Calculated properties

formula & space group & system & method & remark & result \\
\hline
bare (110)-oriented W & - & band of the C-C stretch of CH bonded to two C and W (mixed with the bend of CH bonded to two C and three W; the lower in wavenumber of 2 such; 2 modes per cell) at the reacting site after the step RuCp2 → Ru(C5H5)* + C5H5*, 1.1 nm² per periodic cell & PBEsol & the product may have lower forms & avg. bond length (stretching bonds) 1.479 Å \\
product complex of the gas-phase protonolysis Co(CH$_{2}$CHCH$_{2}$)(CO)$_{3}$ + (CH$_{3}$)$_{3}$CNH$_{2}$ → Co((CH$_{3}$)$_{3}$CNH)(CO)$_{3}$ + CH$_{3}$CHCH$_{2}$ & - & singlet state & PW6B95-D3(BJ)//ωB97X-D3(BJ) (ωB97X-V for some structures) & not checked against measurements & ΔH(298 K) relative to separated reactants 62.9 kJ/mol \\
monoclinic zirconia & P2$_{1}$/c & scandium replacing zirconium, charge 0, spin 1/2, about C1 symmetry, nucleus: O with 3 Zr at 2.04 to 2.18 Å, 2.82 Å from the atom with the most spin & r2SCAN on HSE06 geometries & a lower, rearranged state exists & C$_{Q}$(¹⁷O) -1.27 MHz; Voronoi spin population of the atom 0.057 electrons \\
monoclinic (P21/c) Hf0.5Zr0.5O2 with uncompensated vacancies on 3.12% of the O sites & - & clamped to the polar phase's (111) plane at 0% biaxial strain, in its own lowest orientation, one quasi-random Hf16Zr16O62 cell & HSE06 on r2SCAN+rVV10 geometries & not checked against measurements; the monoclinic phase is strongly distorted & relative energy with respect to the ferroelectric Pca2_1 film 21.1 meV per formula unit \\
ZnO, layered hexagonal, buckling suppressed by constraint, cation-site dopants Na (4.17%) and In (4.17%) & - & relaxed lattice parameters and positions (zero stress), one Zn$_{44}$Na$_{2}$In$_{2}$O$_{48}$ SQS, no configurational averaging & LDA & not checked against measurements & unit-cell parameter a 3.402 Å; unit-cell parameter c 4.424 Å \\
amorphous In-Ga-Zn oxide (In:Ga:Zn = 2:1:3) & - & Zn atom (bonded to 4 O; 2.70 Å from the defect) at an O vacancy holding two H (charge 0; as two H on metals; the missing O was bonded to 3 In and 1 Zn; nearest metals In at 2.0 Å, In at 2.1 Å, Zn at 2.5 Å, In at 2.6 Å and Zn at 3.2 Å) & LAK on r2SCAN geometries & such values missed their lab check; a learned potential made the glass; the sign means little, as η is near 1 & ⁶⁷Zn NQCC (C_Q) 21.7 MHz \\
cobalt & P6$_{3}$/mmc & unsupported 3.96-nm-thick nanosheet with (0001) faces, made, 20-atomic-layer-thick film & RPBE on rescaled PBEsol geometries & - & maximum atomic magnetic moment 1.76 Bohr magnetons; lowest signed atom-resolved magnetic moment (positive along the largest moment) 1.66 Bohr magnetons; signed sum of atomic magnetic moments in the 20-atom cell 33.54 Bohr magnetons \\
near-interface Ga vacancy, Si$_{3}$N$_{4}$ on the polar faces of Al$_{0.25}$Ga$_{0.75}$N & - & d = 5.8 Å from interface 1 on the Al$_{0.25}$Ga$_{0.75}$N side, metal-polar Al$_{0.25}$Ga$_{0.75}$N (0001) contacting Si$_{3}$N$_{4}$, 4×N coordination & TASK & one site in one model; the defect moves or rebonds away from this site; the same calculation in HSE06 missed its lab check & defect transition level (+3/0) above E$_{V}$ of Al$_{0.25}$Ga$_{0.75}$N 0.30 eV \\
ferroelectric orthorhombic hafnium oxide & - & defect pair of strontium replacing hafnium and an oxygen vacancy, charge +1, spin 1/2, on the O site with 3 Hf at a mean 2.10 Å, about C1 symmetry, nucleus: O with 3 Hf at 2.10 to 2.19 Å and 1 O at 2.19 Å, 2.19 Å from the atom with the most spin & HSE06 & this charge is never the stable one; the electron may be partly the host's own & principal component of A(¹⁷O) with the smallest absolute value 10.2 MHz; ¹⁷O A-tensor eigenvalue of intermediate magnitude 10.7 MHz; ¹⁷O HFC principal value A$_{ii}$ (greatest in magnitude) -207 MHz; core-polarisation term of the isotropic ¹⁷O HFCC 62.2 MHz \\
YAG (YAG) & - & vanadium replacing yttrium & G₀W₀@r2SCAN + r2SCAN relaxation energies & less sure for a partly filled d or f shell; the host's gap may be too narrow; not converged with the cell's size; not checked against measurements & (+2/+1) level relative to the valence band maximum 1.38 eV \\
amorphous In-Ga-Zn-O (In:Ga:Zn = 1:4:1) & - & In atom (bonded to 5 O; 3.93 Å from the defect) at an O vacancy (charge 0; the missing O was bonded to 3 Ga; nearest metals Ga at 1.5 Å, Ga at 1.7 Å, Ga at 2.5 Å, Ga at 3.3 Å and Ga at 3.5 Å) & HSE06 on r2SCAN geometries & such values missed their lab check, which had only other elements; a learned potential made the glass & QCC C_Q for In-115 123 MHz \\
CoFe & Pm-3m & in tension along [111], other stresses relaxed & PBEsol & - & stored elastic energy at 1% elongation 1.2 meV/atom; stored elastic energy at 2.5% elongation 7.2 meV/atom; stored elastic energy at 5% elongation 26.2 meV/atom; stored elastic energy at 7.5% elongation 54.4 meV/atom; stored elastic energy at 10% elongation 89.2 meV/atom; stored elastic energy at 12.5% elongation 128.7 meV/atom \\
single Zr atom on freestanding 1H-MoTe$_{2}$ monolayer with one Te vacancy in the top Te layer & - & adsorption site on approach from below & r2SCAN+rVV10 & - & net Bader charge of Zr 1.12 e; Hirshfeld magnetic moment of Zr 1.64 Bohr magnetons; total spin moment M$_{tot}$ 4 Bohr magnetons; shortest Zr–Te interatomic distance 2.78 Å; shortest Zr–Mo interatomic distance 3.43 Å \\
Ge(111):Br with one Br per top Ge & - & etch step (*Ge)3GeBr + Cl2(g) → (*Ge)2GeBrCl + *GeCl (Cl2 breaking the Ge-Ge back bond), 1.25 nm² slab cell & RPBE//r2SCAN+rVV10 & not checked against measurements; an adsorbed atom ends beneath the surface & reaction energy ΔE = E(product) − E(separated reactants), most favorable site found 2.02 eV \\
α-cristobalite SiO2(101) with 4.9 single silanols per nm² & - & reaction O-SiH(OH)2* + H2O → O-Si(OH)3* + H2 (co-reactant's ligand exchange; following O-H* + SiH(NMe2)3 → O-SiH(NMe2)2* + HNMe2 and then O-SiH(NMe2)2* + H2O → O-SiH(NMe2)(OH)* + HNMe2 and then O-SiH(NMe2)(OH)* + H2O → O-SiH(OH)2* + HNMe2; the grafted Si is bonded to one O of the surface), 1.63 nm² cell & RPBE//r2SCAN+rVV10 & not checked against measurements & E$_{ads}$ before reaction (negative = bound) -0.40 eV; reaction energy after byproduct desorption, relative to the separated reactants -0.72 eV; energy of the separated products relative to the separated reactants for the best site identified -0.80 eV; pre-desorption reaction energy E$_{rxn}$ (vs. separated reactants) -0.69 eV; desorption energy of the gas-phase product -0.03 eV \\
boron nitride & P6$_{3}$/mmc & layered hexagonal structure, (0001)[2$\bar{1}$$\bar{1}$0] shear, other stresses relaxed & r2SCAN+rVV10 & - & ΔV/V$_{0}$ at shear strain γ = 14% 1.1 % \\
α-AlF3(01-12) at its sixfold site & - & reaction Al* + F* + Hhfac(g) → Al(hfac)* + HF(g) at a top Al atom (originally bonded to 6 F), 1.92 nm² cell & rev-vdW-DF2//r2SCAN+rVV10 & not checked against measurements & reaction energy of ligand uptake -0.86 eV \\
iridium & Fm$\bar{3}$m & [1$\bar{1}$2]-oriented step edge on the (110) face, single-layer height, without reconstruction & LDA on rescaled PBEsol geometries & not checked against measurements; not converged with the slab's thickness or the k-mesh; not resolved from the numerical error & A in the step energy per length β(w) = β$_{0}$ + A/w² (w = terrace width) 487 meV Å \\
the gas-phase ligand exchange TaI5 + Al(N(CH3)2)3 → Ta(N(CH3)2)I4 + Al(N(CH3)2)2I & - & - & ωB97X-D3(BJ) & - & r(Ta–N) for the bond formed in the first product 1.90 Å; BO_Mayer(Ta–N) of the new bond in product 1 1.38; Hirshfeld charge of Ta in the first product 0.45 e; interatomic distance R(Al-I) of the newly created bond in the second product 2.46 Å; Mayer bond order of the new Al-I bond in the second product 1.13; Hirshfeld charge of the aluminum atom in the second product 0.52 e \\
Mo3Si & Pm-3n & dissolved Zn, rich limits set by the pure elements or spontaneous vacancies, ignoring other compounds & r2SCAN & not checked against measurements & Mo-rich equilibrium activation enthalpy of interstitial diffusion, with its most stable site as the zero of energy 7.36 eV; Si-rich equilibrium activation enthalpy of interstitial diffusion, with its most stable site as the zero of energy 6.03 eV \\
Si0.5Ge0.5(100), with OH on each dimer's Si and H on its Ge, on alternate sides of the row & - & surface Si atom (bonded to O and Ge, and to F and Cl of the adsorbate; 0.5 Å above the adsorbate-free surface's top heavy atom) beside reacted ClF3 (split into Cl (on Si) and 3 × F (on Si)), coverage 0.82 per nm² & HSE06 ΔSCF on r2SCAN+rVV10 geometries & one random arrangement of the alloy; other products may be lower & Si 2p3/2 core ionization energy (relative to the vacuum level of the surface with no adsorbate, calibrated using one experimental peak) 107.01 eV; Si 2p3/2 BE shift from the substrate signal 3.28 eV \\
silicon & - & substitutional tellurium, charge-neutral & PBEsol (partly with r2SCAN force constants) + T-matrix and Boltzmann transport & the same calculation in r2SCAN missed its lab check; rough, as it's largely extrapolated to long waves; rough, as its electronic state depends on the k-points; sensitive to a small gap between the defect's levels & phonon heat conductivity for 1 × 10²¹ defects per cubic centimeter at 300 K 16.1 W/(m·K) \\
reaction Al(CH3CH(CH2)CH3)2* + ZrCpCl3* → Al(CH3CH(CH2)CH3)2Cl* + ZrCpCl2* on Al-terminated D023-ZrAl3(110) & - & - & harmonic transition-state theory on rev-vdW-DF2 & this method missed its lab check on barriers; only an estimate, as no saddle converged & 200 °C forward rate constant per site at unit coverages, log10(k/s⁻¹) 9.4; 300 °C forward rate constant per site at unit coverages, log10(k/s⁻¹) 10.0; 400 °C forward rate constant per site at unit coverages, log10(k/s⁻¹) 10.4; common logarithm of the rate constant of the back reaction in s⁻¹ per site, at 300 °C and unit coverages 7.0 \\
In$_{2}$O$_{3}$ in the amorphous state & - & O atom (bonded to 4 In; 3.22 Å from the defect) at an O vacancy (charge +2; the missing O was bonded to 4 In; nearest metals In at 2.5 Å, In at 2.5 Å, In at 2.5 Å, In at 2.7 Å and In at 3.5 Å) & r2SCAN & such values missed their lab check; a learned potential made the glass & C_Q (e²qQ/h) of ¹⁷O 2.09 MHz; electric-field-gradient (EFG) asymmetry η 0.32 \\